First-principles data

We ran SG4 on the point defect Cd_Au in CuAuBa (P6̄m2, #187) (1 in 8) (remark: doubtful: it includes the strain energy of another functional's geometry) and found that its ΔE_sub is 0.8 eV.

When the point defect Y_Ba in barium oxide (P4₂/mnm, #136) (1 in 16) is calculated with r²SCAN+D3(BJ) (remark: doubtful: it includes the strain energy of another functional's geometry), the ΔE_sub is -1.5 eV.

When the point defect Ti_Sc in Sc₆TeO₁₂ (R3̄, #148) (1 in 12) is calculated with PBEsol (remark: doubtful: the cell isn't fully relaxed), the ΔE_sub is 1.8 eV.

When the point defect Co_Zn in kesterite-type CZTS (1 in 4) is calculated with PBEsol, the ΔE_sub is 1.2 eV.

We ran rev-vdW-DF2 on P substituting for C in V3SiC (Cmcm) (1 in 6) (remark: doubtful: it includes the strain energy of another functional's geometry) and found that its ΔE_sub is 1.7 eV.

We ran MACE-MPA-0 (machine-learned potential) on the point defect Pt_Al in CsCl-type AlPd (1 in 16) and found that its ΔE_sub is 0.5 eV.

When the point defect Br_S in TiCu₂AgS₄ (I4̄2m, #121) (1 in 16) is calculated with r²SCAN+SOC (remark: doubtful: it includes the strain energy of another functional's geometry), the ΔE_sub is -0.7 eV.

When the point defect Ag_Ni in Sn₄AuNi₂ (R3̄m, #166) (1 in 8) is calculated with AM05 (remark: doubtful: it includes the strain energy of another functional's geometry), the ΔE_sub is 1.1 eV.

When the point defect Pb_Mo in Al₂Mo₃Ti₃ (R32, #155) (1 in 12) is calculated with HSE06, the ΔE_sub is 0.9 eV.

When the point defect Br_At in PbAt₂ (C2/m, #12) (1 in 24) is calculated with HSE06 (remark: doubtful: it includes the strain energy of another functional's geometry), the ΔE_sub is -0.1 eV.

When the point defect Sn_In in InZn₂Mg₅ (Fmmm, #69) (1 in 4) is calculated with r²SCAN, the ΔE_sub is 0.0 eV.

We ran PBEsol on the point defect S_P in CdPd₅P (P4/mmm, #123) (1 in 4) and found that its ΔE_sub is 1.0 eV.

When the point defect Pb_Ta in beta-ditantalum nitride (1 in 18) is calculated with r²SCAN+SOC (remark: doubtful: it includes the strain energy of another functional's geometry), the ΔE_sub is 5.0 eV.

We ran AM05 on Be substituting for Pd in PdTe2 (P-3m1) (1 in 9) (remark: doubtful: it includes the strain energy of another functional's geometry) and found that its ΔE_sub is 1.1 eV.

We ran r²SCAN on Si substituting for Ga (site 5 of 6) in InGa6As6Sb (Cm) (1 in 18) (remark: doubtful) and found that its ΔE_sub is 1.6 eV.

We ran LDA on the point defect Sb_Se in a sheet of HgTeSe₂ (1 in 24) (remark: doubtful: it includes the strain energy of another functional's geometry) and found that its ΔE_sub is 1.6 eV.

We ran MACE-MPA-0 (machine-learned potential) on the point defect W_Sn (next to 6 Te) in SnZrS₂Te₂ (P3m1, #156) (1 in 8) (remark: doubtful: it includes the strain energy of another functional's geometry) and found that its ΔE_sub is 0.4 eV.

When the point defect Pd_Ni (site 5 of 5) in Ni₅Fe₃Mn₄ (Cm, #8) (1 in 15) is calculated with r²SCAN (remark: not the ground state), the ΔE_sub is 0.0 eV.

We ran HSE06 on Ni substituting for Ta in Ta2Si (I4/mcm) (1 in 16) and found that its ΔE_sub is 1.5 eV.

We ran LDA on the point defect In_Sn (4-fold site) in Sn₃ZnPt₄Ca₂ (C222, #21) (1 in 9) (remark: doubtful: it includes the strain energy of another functional's geometry) and found that its ΔE_sub is 0.2 eV.

When the point defect As_O in Zn₂KBO₃Br₂ (R32, #155) (1 in 12) is calculated with r²SCAN, the ΔE_sub is 5.9 eV.

We ran r²SCAN+D3(BJ)-ATM on the point defect Te_Se (3-fold site) in Bi₁₀Se₃ (R3̄m, #166) (1 in 12) and found that its ΔE_sub is 0.2 eV.

When the point defect Ru_Ta in beta-lithium orthotantalate (C2/c, #15) (1 in 4) is calculated with optB88-vdW (remark: doubtful: it includes the strain energy of another functional's geometry), the ΔE_sub is 7.5 eV.

When the point defect Nb_Ag (site 1 of 2) in silver thiophosphate (Pmn2₁, #31) (1 in 12) is calculated with r²SCAN, the ΔE_sub is 0.4 eV.

We ran PBEsol on the point defect Ta_Nb in Al₄Nb₂La (I4/mmm, #139) (1 in 8) and found that its ΔE_sub is 0.2 eV.

We ran r²SCAN+D4 on the point defect As_S in ZnCu₂SiS₂Te₂ (Fmm2, #42) (1 in 8) and found that its ΔE_sub is 1.3 eV.

When the point defect Mn_Mo in MoNbTi (P3m1, #156) (1 in 9) is calculated with PBEsol, the ΔE_sub is 0.2 eV.

When the point defect Sb_Pt in a sheet of PtSnHfS₆ (1 in 4) is calculated with HSE06, the ΔE_sub is 1.2 eV.

We ran r²SCAN+SOC on the point defect Hg_In in fluorite-type In₂Pt (1 in 16) and found that its ΔE_sub is 0.8 eV.

When the point defect Sr_La in Ga₅PdLa (P4/mmm, #123) (1 in 4) is calculated with HSE06, the ΔE_sub is 1.4 eV.

When the point defect Bi_Pb (next to 3 S and 3 Se) in Pb₄S₂SeTe (R3̄m, #166) (1 in 16) is calculated with r²SCAN, the ΔE_sub is 1.3 eV.

When the point defect B_C in Hf₂MgC (R3̄m, #166) (1 in 13) is calculated with LDA (remark: doubtful: it includes the strain energy of another functional's geometry), the ΔE_sub is 1.1 eV.